Calculated properties

compound	system	functional	remark	result
Zr-substituted R3m InGaZnO<sub>4</sub> (Zn-site fraction 6.25%, dopant density 7.7×10²⁰ cm⁻³)	crystalline, Ga and Zn in distinct layers, ordered neutral dopants, lattice constants fixed at pristine r2SCAN values, SOC neglected	r²SCAN	the same calculation in HSE06 missed its lab check	Burstein–Moss shift ΔE<sub>BM</sub> (undoped host, rigid bands, same electron concentration) 1.439 eV; optical effective mass m*<sub>opt</sub> from rigidly filling the undoped host's conduction band with as many electrons 0.498 m_0; unscreened plasma energy of the undoped host in the rigid-band approximation at the same electron concentration 2.06 eV
As-site-doped InAs (F-43m) with 2.8×10²⁰ C atoms per cm³ (1.56% of that sublattice)	ordered neutral dopants, r2SCAN+rVV10 lattice parameters of the pristine host, spin-orbit coupling neglected	LAK on r2SCAN geometries	the same calculation in HSE06 missed its lab check	rigid-band blue shift of the absorption edge of the undoped host at the same hole density 0.239 eV; conductivity effective mass of the undoped host with the same number of holes in the rigid-band model 0.482 m_0; unscreened plasma energy of the undoped host in the rigid-band approximation at the same hole concentration 0.891 eV
GaAs (F-43m) with Si on 3.12% of the Ga sites (6.9×10²⁰ cm⁻³)	periodic array of neutral dopants, at the undoped r2SCAN lattice, no spin-orbit coupling	r²SCAN	the same calculation in HSE06 missed its lab check	Burstein–Moss shift ΔE<sub>BM</sub> (undoped host, rigid bands, same electron concentration) 0.798 eV; optical effective mass m*<sub>opt</sub> from rigidly filling the undoped host's conduction band with as many electrons 0.198 m_0; unscreened plasma energy of the undoped host in the rigid-band approximation at the same electron concentration 2.19 eV
SnO<sub>2</sub> (P42/mnm) heavily doped with P to 1.1×10²¹ cm⁻³ (4.17% substitution of Sn)	periodically doped with neutral impurities, r2SCAN cell parameters from before doping, excluding SOC	r²SCAN	the same calculation in HSE06 missed its lab check	Burstein–Moss shift ΔE<sub>BM</sub> (undoped host, rigid bands, same electron concentration) 1.486 eV; optical effective mass m*<sub>opt</sub> from rigidly filling the undoped host's conduction band with as many electrons 0.405 m_0; unscreened plasma energy of the undoped host in the rigid-band approximation at the same electron concentration 1.98 eV
As-site-doped InAs (F-43m) with 2.8×10²⁰ Si atoms per cm³ (1.56% of that sublattice)	ordered neutral dopants, r2SCAN+rVV10 lattice parameters of the pristine host, spin-orbit coupling neglected	LAK on r2SCAN geometries	the same calculation in HSE06 missed its lab check	rigid-band blue shift of the absorption edge of the undoped host at the same hole density 0.239 eV; conductivity effective mass of the undoped host with the same number of holes in the rigid-band model 0.482 m_0; unscreened plasma energy of the undoped host in the rigid-band approximation at the same hole concentration 0.891 eV
W-doped InGaZnO<sub>4</sub> (R3m, 11.1% of Zn sites substituted, 1.4×10²¹ cm⁻³)	layered Ga/Zn ordering, periodically repeated neutral impurities of C<sub>s</sub> symmetry, r2SCAN lattice of the pure host crystal, spin-orbit coupling not included	LAK on r2SCAN geometries	the same calculation in HSE06 missed its lab check	Burstein–Moss shift ΔE<sub>BM</sub> (undoped host, rigid bands, same electron concentration) 1.854 eV; optical effective mass m*<sub>opt</sub> from rigidly filling the undoped host's conduction band with as many electrons 0.627 m_0; unscreened plasma energy of the undoped host in the rigid-band approximation at the same electron concentration 2.45 eV
Ge-doped InGaZnO<sub>4</sub> (R3m, 11.1% of Ga sites substituted, 1.4×10²¹ cm⁻³)	crystalline, Ga and Zn in distinct layers, ordered neutral dopants, lattice constants fixed at pristine r2SCAN values, SOC neglected	TASK on r2SCAN geometries	the same calculation in HSE06 missed its lab check	Burstein–Moss shift ΔE<sub>BM</sub> (undoped host, rigid bands, same electron concentration) 1.265 eV; optical effective mass m*<sub>opt</sub> from rigidly filling the undoped host's conduction band with as many electrons 0.476 m_0; unscreened plasma energy of the undoped host in the rigid-band approximation at the same electron concentration 1.99 eV
InP (F-43m) with Si on 3.12% of the In sites (6.1×10²⁰ cm⁻³)	periodic array of neutral dopants, at the undoped r2SCAN+rVV10 lattice, no spin-orbit coupling	LAK on r2SCAN geometries	the same calculation in HSE06 missed its lab check	Burstein–Moss shift ΔE<sub>BM</sub> (undoped host, rigid bands, same electron concentration) 0.891 eV; optical effective mass m*<sub>opt</sub> from rigidly filling the undoped host's conduction band with as many electrons 0.293 m_0; unscreened plasma energy of the undoped host in the rigid-band approximation at the same electron concentration 1.70 eV
As-site-doped GaAs (F-43m) with 8.1×10²⁰ Te atoms per cm³ (3.7% of that sublattice)	periodically doped with neutral impurities, r2SCAN cell parameters from before doping, excluding SOC	TASK on r2SCAN geometries	the same calculation in HSE06 missed its lab check	Burstein–Moss shift ΔE<sub>BM</sub> (undoped host, rigid bands, same electron concentration) 0.763 eV; optical effective mass m*<sub>opt</sub> from rigidly filling the undoped host's conduction band with as many electrons 0.214 m_0; unscreened plasma energy of the undoped host in the rigid-band approximation at the same electron concentration 2.29 eV
In2O3 (Ia-3) with Si on 3.12% of the In sites (9.5×10²⁰ cm⁻³)	periodic array of neutral dopants, site beside 6 O, at the undoped r2SCAN lattice, site symmetry -3, no spin-orbit coupling	r²SCAN	the same calculation in HSE06 missed its lab check; another form is close in energy, and other methods may prefer it	Burstein–Moss shift ΔE<sub>BM</sub> (undoped host, rigid bands, same electron concentration) 1.221 eV; optical effective mass m*<sub>opt</sub> from rigidly filling the undoped host's conduction band with as many electrons 0.389 m_0; unscreened plasma energy of the undoped host in the rigid-band approximation at the same electron concentration 1.84 eV
InGaZnO4 (R3m) with Ta on 25% of the Zn sites (3.1×10²¹ cm⁻³)	crystal with Ga and Zn in separate layers, periodic array of neutral dopants, at the undoped r2SCAN lattice, site symmetry m, no spin-orbit coupling	LAK on r2SCAN geometries	the same calculation in HSE06 missed its lab check; another form is close in energy, and other methods may prefer it	Burstein–Moss shift ΔE<sub>BM</sub> (undoped host, rigid bands, same electron concentration) 2.670 eV; optical effective mass m*<sub>opt</sub> from rigidly filling the undoped host's conduction band with as many electrons 0.780 m_0; unscreened plasma energy of the undoped host in the rigid-band approximation at the same electron concentration 3.29 eV
As-site-doped GaAs (F-43m) with 3.4×10²⁰ Si atoms per cm³ (1.56% of that sublattice)	periodically doped with neutral impurities, r2SCAN cell parameters from before doping, excluding SOC	r²SCAN	the same calculation in HSE06 missed its lab check	blue shift of the absorption edge 0.262 eV; m*<sub>opt</sub> (holes) 0.404 m_0; Drude plasma frequency 1.08 eV
B-substituted Ge (Fd-3m, dopant site fraction 3.12%, dopant density 1.4×10²¹ cm⁻³)	periodic arrangement of neutral dopant atoms, undoped bulk r2SCAN cell dimensions, without spin-orbit coupling, E<sub>CBM</sub> evaluated at L	r²SCAN	the same calculation in HSE06 missed its lab check	blue shift of the absorption edge 0.855 eV; m*<sub>opt</sub> (holes) 0.323 m_0; Drude plasma frequency 2.42 eV
InAs (F-43m) with S on 6.25% of the As sites (1.1×10²¹ cm⁻³)	periodic array of neutral dopants, at the undoped r2SCAN+rVV10 lattice, no spin-orbit coupling	r²SCAN	the same calculation in HSE06 missed its lab check	Burstein–Moss shift ΔE<sub>BM</sub> (undoped host, rigid bands, same electron concentration) 1.569 eV; optical effective mass m*<sub>opt</sub> from rigidly filling the undoped host's conduction band with as many electrons 0.256 m_0; unscreened plasma energy of the undoped host in the rigid-band approximation at the same electron concentration 2.45 eV
SnO2 (P42/mnm) with H on 1.04% of the O sites (5.7×10²⁰ cm⁻³)	periodic array of neutral dopants, at the undoped r2SCAN lattice, no spin-orbit coupling	LAK on r2SCAN geometries	the same calculation in HSE06 missed its lab check	Burstein–Moss shift ΔE<sub>BM</sub> (undoped host, rigid bands, same electron concentration) 0.990 eV; optical effective mass m*<sub>opt</sub> from rigidly filling the undoped host's conduction band with as many electrons 0.350 m_0; unscreened plasma energy of the undoped host in the rigid-band approximation at the same electron concentration 1.50 eV
crystalline InAs (F-43m) containing 6.25 Se_As impurities per hundred As sites (1.1×10²¹ cm⁻³)	ordered neutral dopants, r2SCAN+rVV10 lattice parameters of the pristine host, spin-orbit coupling neglected	HSE06 on r2SCAN geometries	this method missed its lab check	Burstein–Moss shift ΔE<sub>BM</sub> (undoped host, rigid bands, same electron concentration) 1.615 eV; optical effective mass m*<sub>opt</sub> from rigidly filling the undoped host's conduction band with as many electrons 0.248 m_0; unscreened plasma energy of the undoped host in the rigid-band approximation at the same electron concentration 2.48 eV
heavily doped Ge (Fd-3m) with Te substituting for 1.85% of the host atoms (8.1×10²⁰ cm⁻³)	periodic arrangement of neutral dopant atoms, undoped bulk r2SCAN cell dimensions, without spin-orbit coupling, E<sub>CBM</sub> evaluated at L	TASK on r2SCAN geometries	the same calculation in HSE06 missed its lab check	Burstein–Moss shift ΔE<sub>BM</sub> (undoped host, rigid bands, same electron concentration) 0.739 eV; optical effective mass m*<sub>opt</sub> from rigidly filling the undoped host's conduction band with as many electrons 0.203 m_0; unscreened plasma energy of the undoped host in the rigid-band approximation at the same electron concentration 3.32 eV
As-site-doped GaAs (F-43m) with 6.9×10²⁰ Se atoms per cm³ (3.12% of that sublattice)	periodically doped with neutral impurities, r2SCAN cell parameters from before doping, excluding SOC	LAK on r2SCAN geometries	the same calculation in HSE06 missed its lab check; the sampled k-points may miss some valleys	optical gap widening in a charged cell of the undoped host with as many extra electrons and a uniform positive background 0.636 eV; electron effective mass from the plasma frequency (undoped host in jellium, same n) 0.211 m_0; bare plasma energy of the jellium-doped host at the same electron density 2.12 eV
SnO2 (P42/mnm) with W on 4.17% of the Sn sites (1.1×10²¹ cm⁻³)	periodic array of neutral dopants, at the undoped r2SCAN lattice, no spin-orbit coupling	TASK on r2SCAN geometries	the same calculation in HSE06 missed its lab check; dopant states pin the Fermi level, so the carrier count is an estimate	Burstein–Moss shift ΔE<sub>BM</sub> (undoped host, rigid bands, same electron concentration) 0.876 eV; optical effective mass m*<sub>opt</sub> from rigidly filling the undoped host's conduction band with as many electrons 0.349 m_0; unscreened plasma energy of the undoped host in the rigid-band approximation at the same electron concentration 1.40 eV
As-site-doped InAs (F-43m) with 5.6×10²⁰ Se atoms per cm³ (3.12% of that sublattice)	ordered neutral dopants, r2SCAN+rVV10 lattice parameters of the pristine host, spin-orbit coupling neglected	r²SCAN	the same calculation in HSE06 missed its lab check	Burstein–Moss shift ΔE<sub>BM</sub> (undoped host, rigid bands, same electron concentration) 1.426 eV; optical effective mass m*<sub>opt</sub> from rigidly filling the undoped host's conduction band with as many electrons 0.237 m_0; unscreened plasma energy of the undoped host in the rigid-band approximation at the same electron concentration 1.80 eV
Ge (Fd-3m) with As on 0.781% of the Ge sites (3.4×10²⁰ cm⁻³)	periodic array of neutral dopants, at the undoped r2SCAN lattice, no spin-orbit coupling, conduction band edge taken at L	r²SCAN	the same calculation in HSE06 missed its lab check	Burstein–Moss shift ΔE<sub>BM</sub> (undoped host, rigid bands, same electron concentration) 0.373 eV; optical effective mass m*<sub>opt</sub> from rigidly filling the undoped host's conduction band with as many electrons 0.146 m_0; unscreened plasma energy of the undoped host in the rigid-band approximation at the same electron concentration 1.80 eV
Ce-doped InGaZnO<sub>4</sub> (R3m, 25% of In sites substituted, 3.1×10²¹ cm⁻³)	crystalline, Ga and Zn in distinct layers, ordered neutral dopants, lattice constants fixed at pristine r2SCAN values, SOC neglected	TASK on r2SCAN geometries	the same calculation in HSE06 missed its lab check; dopant states pin the Fermi level, so the carrier count is an estimate	Burstein–Moss shift ΔE<sub>BM</sub> (undoped host, rigid bands, same electron concentration) 0.666 eV; optical effective mass m*<sub>opt</sub> from rigidly filling the undoped host's conduction band with as many electrons 0.361 m_0; unscreened plasma energy of the undoped host in the rigid-band approximation at the same electron concentration 1.28 eV
SnO<sub>2</sub> (P42/mnm) heavily doped with Br to 1.1×10²¹ cm⁻³ (2.08% substitution of O)	periodic array of neutral dopants, at the undoped r2SCAN lattice, site symmetry m, no spin-orbit coupling	HSE06 on r2SCAN geometries	this method missed its lab check; another form is close in energy, and other methods may prefer it	Burstein–Moss shift ΔE<sub>BM</sub> (undoped host, rigid bands, same electron concentration) 1.510 eV; optical effective mass m*<sub>opt</sub> from rigidly filling the undoped host's conduction band with as many electrons 0.386 m_0; unscreened plasma energy of the undoped host in the rigid-band approximation at the same electron concentration 2.03 eV
In-site-doped InP (F-43m) with 7.3×10²⁰ Si atoms per cm³ (3.7% of that sublattice)	ordered neutral dopants, r2SCAN+rVV10 lattice parameters of the pristine host, spin-orbit coupling neglected	LAK on r2SCAN geometries	the same calculation in HSE06 missed its lab check; the sampled k-points may miss some valleys	optical gap widening in a charged cell of the undoped host with as many extra electrons and a uniform positive background 0.917 eV; electron effective mass from the plasma frequency (undoped host in jellium, same n) 0.302 m_0; bare plasma energy of the jellium-doped host at the same electron density 1.82 eV
In-site-doped InP (F-43m) with 7.3×10²⁰ Mg atoms per cm³ (3.7% of that sublattice)	ordered neutral dopants, r2SCAN+rVV10 lattice parameters of the pristine host, spin-orbit coupling neglected	LAK on r2SCAN geometries	the same calculation in HSE06 missed its lab check	rigid-band blue shift of the absorption edge of the undoped host at the same hole density 0.347 eV; conductivity effective mass of the undoped host with the same number of holes in the rigid-band model 0.555 m_0; unscreened plasma energy of the undoped host in the rigid-band approximation at the same hole concentration 1.34 eV
GaN (P63mc) with Zn on 2.78% of the Ga sites (1.2×10²¹ cm⁻³)	periodic array of neutral dopants, at the undoped r2SCAN lattice, no spin-orbit coupling	LAK on r2SCAN geometries	the same calculation in HSE06 missed its lab check	blue shift of the absorption edge 0.139 eV
P-site-doped InP (F-43m) with 7.3×10²⁰ C atoms per cm³ (3.7% of that sublattice)	ordered neutral dopants, r2SCAN+rVV10 lattice parameters of the pristine host, spin-orbit coupling neglected	LAK on r2SCAN geometries	the same calculation in HSE06 missed its lab check	blue shift of the absorption edge 0.161 eV; m*<sub>opt</sub> (holes) 0.570 m_0; Drude plasma frequency 1.33 eV
As-site-doped InAs (F-43m) with 5.6×10²⁰ Ge atoms per cm³ (3.12% of that sublattice)	ordered neutral dopants, r2SCAN+rVV10 lattice parameters of the pristine host, spin-orbit coupling neglected	HSE06 on r2SCAN geometries	this method missed its lab check	blue shift of the absorption edge 0.323 eV; m*<sub>opt</sub> (holes) 0.443 m_0; Drude plasma frequency 1.31 eV
crystalline InAs (F-43m) containing 6.25 Si_As impurities per hundred As sites (1.1×10²¹ cm⁻³)	ordered neutral dopants, r2SCAN+rVV10 lattice parameters of the pristine host, spin-orbit coupling neglected	HSE06 on r2SCAN geometries	this method missed its lab check	rigid-band blue shift of the absorption edge of the undoped host at the same hole density 0.592 eV; conductivity effective mass of the undoped host with the same number of holes in the rigid-band model 0.477 m_0; unscreened plasma energy of the undoped host in the rigid-band approximation at the same hole concentration 1.79 eV
InGaZnO4 (R3m) with W on 25% of the In sites (3.1×10²¹ cm⁻³)	crystal with Ga and Zn in separate layers, periodic array of neutral dopants, at the undoped r2SCAN lattice, no spin-orbit coupling	r²SCAN	the same calculation in HSE06 missed its lab check; dopant states pin the Fermi level, so the carrier count is an estimate	Burstein–Moss shift ΔE<sub>BM</sub> (undoped host, rigid bands, same electron concentration) 0.921 eV; optical effective mass m*<sub>opt</sub> from rigidly filling the undoped host's conduction band with as many electrons 0.375 m_0; unscreened plasma energy of the undoped host in the rigid-band approximation at the same electron concentration 1.54 eV
heavily doped Ge (Fd-3m) with Ga substituting for 0.463% of the host atoms (2.0×10²⁰ cm⁻³)	periodic arrangement of neutral dopant atoms, undoped bulk r2SCAN cell dimensions, without spin-orbit coupling, E<sub>CBM</sub> evaluated at L	LAK on r2SCAN geometries	the same calculation in HSE06 missed its lab check	blue shift of the absorption edge 0.264 eV; m*<sub>opt</sub> (holes) 0.269 m_0; Drude plasma frequency 1.02 eV
Ga-site-doped GaAs (F-43m) with 8.1×10²⁰ Cd atoms per cm³ (3.7% of that sublattice)	periodically doped with neutral impurities, r2SCAN cell parameters from before doping, excluding SOC	r²SCAN	the same calculation in HSE06 missed its lab check	rigid-band blue shift of the absorption edge of the undoped host at the same hole density 0.471 eV; conductivity effective mass of the undoped host with the same number of holes in the rigid-band model 0.413 m_0; unscreened plasma energy of the undoped host in the rigid-band approximation at the same hole concentration 1.65 eV